DFT results

crystal; system; theory; remark; core-level Ir 4f7/2 binding energy (from the Fermi level, calibrated to one measured line) [eV]; core-level Ir 4f7/2 binding-energy shift (relative to the substrate's own line) [eV]
clean Ir(111); "surface Ir atom (bonded to 9 Ir, and to Cl and Mo of the adsorbate; 0.1 Å above the adsorbate-free surface's top heavy atom) beside the adsorbed product of the step MoCl5 → MoCl4* + Cl*, at a coverage of 0.98/nm²"; PBEsol ΔSCF on r²SCAN+rVV10 geometries; "its lab check passed, but had no case like this; the product may have lower forms"; 60.50; -0.30